DFT results

compound, symmetry, system, theory, mean electron mass [m_e], lab value
BN, F-43m, -, GFN1-xTB (tight binding), 0.96, -
half-Heusler TaCoSn, -, -, DFT-LDA, 1.19, -
delafossite AgInO2, R-3m, -, SCAN, 0.32, -
zincblende ZnO, -, -, revPBE+D3(BJ), 0.14, "ZnO (wurtzite, P63mc): electron mass = 0.28 m_e (isotropic)"
tetragonal InAl₂N₃, I4̄m2, "-4.5% (001) biaxial strain, out-of-plane dimension fixed", GLLB-SC, 0.29, -
zinc-blende ZnS, F-43m, +1.5% uniaxial strain along [001], TASK, 0.24, "unstrained ZnS (zincblende, F-43m): electron mass = 0.3 m_e (298 K)"
cristobalite-type BPO₄, -, -, GGA-PBEsol, 0.58, -
cubic ordered Mg₀.₇₅Zn₀.₂₅O, Pm3̄m, -, GGA-PBE, 0.27, -